Simulation summary

[HSE06] trigonal FeGa₂S₄: calculated band gap = 1.86 eV
[r2SCAN] RhGeSb (P2₁/c, #14): electrons per atom (filled shells, Sb 5s) = 1.7, band centre from the Fermi level (filled shells, Sb 5s) = -9.15 eV, electrons per atom (filled shells, Sb 5p) = 3.1, band centre from the Fermi level (filled shells, Sb 5p) = -2.97 eV
[r2SCAN+U] MgFe4(PO4)4 (P1): energy of formation = -2.23 eV/atom
[HSE06] Li₅Mn₅O₁₂ (C2/m, #12): calculated band gap = 2.22 eV